Computed values

tetragonal ordered Sr0.5Ca1.5Li (space group P4mm, #99), fixed SrCa3Zn2 cell by r2SCAN meta-GGA -> DOS near E_F (about ±0.2 eV) 0.928 states/eV per atom, direction-averaged Drude plasma frequency 3.858 eV, in-plane Drude plasma frequency 3.811 eV, unscreened plasma frequency along c 3.950 eV, (ρλ)_avg over directions 17.41 10⁻¹⁶ Ω m², ab-plane ρ × λ 17.44 10⁻¹⁶ Ω m²
CuGa3P2Te2 (space group P-4m2) by HSE06 hybrid DFT -> theoretical smallest direct gap 1.143 eV
half-Heusler ScPtSb (space group F-43m), -1% biaxial strain in the (110) plane by GGA-PBEsol -> mean atomic volume 20.7 Å^3/atom
O3-type NaCoO2 by DFT-LDA -> theoretical electronic band gap 0.83 eV
cubic RhCu (space group Pm-3m, #221) by HSE06 hybrid DFT -> formation energy from the elements 0.11 eV atom⁻¹
hexagonal Rh2Cu3Al3 (space group P-62m, #189) by optB88-vdW -> DOS near E_F (about ±0.2 eV) 0.302 states/eV per atom
LaSc3 (space group P-6m2) by r2SCAN meta-GGA -> lattice constant a 3.437 Å, cell length c 10.82 Å, crystallographic density D_x 4.106 g/cm³, mean nearest-neighbour distance 3.258 Å
triclinic ordered Cs0.75Rb0.25AsH (space group P1, #1), under 2 GPa by HSE06 hybrid DFT (remark: without LO-TO splitting) -> highest optical phonon frequency at Γ 2033 1/cm